monoclinic HfO2, vacant O site complexed with a Mg-for-Hf substitution, charge +1, spin 1/2, on the O site with 3 Hf at a mean 2.08 Å, about C1 symmetry, nucleus: Hf with 7 O at 2.02 to 2.24 Å, 2.18 Å from the atom with the most spin / PBEsol on HSE06 geometries (remark: this charge is never the stable one) / N↑ − N↓ in the atom's Voronoi cell -0.009 electrons